Calculated properties

DFT (r2SCAN) predicts that diniobium pentoxide (Nb2O5) [C2/m, #12] (+1% strain applied along the [001] axis) (remark: without LO-TO splitting) has a maximum zone-center phonon frequency (no LO-TO splitting) of 968 cm^-1. In the lab, unstrained Nb2O5 (N, C2/m) shows a highest zone-centre phonon of 995 cm⁻¹ (298 K). HISS predicts that CoPdNi4 [P3m1] (+2.4% uniaxial strain along [11-20]) (remark: doubtful: the cell isn't fully relaxed) has a magnetization M of 1.04 μB per atom.